DFT results

- diamond-cubic Ge (Fd-3m), P on Ge's site next to a vacancy of Ge, at the measured lattice, charge 0, spin 1/2, about Cs symmetry, nucleus: Ge with 4 Ge at 2.44 to 2.47 Å, 4.18 Å from the atom with the most spin, mean of 2 alike: HSE06 (remark: probably depends on the cell's size; sensitive to the k-mesh; rough, as it's sensitive to the k-mesh; the isotropic part lacks core polarization) ⁷³Ge Fermi contact hyperfine interaction -6.98 MHz, anisotropic ⁷³Ge hyperfine coupling constant b (A∥ = a + 2b) -2.47 MHz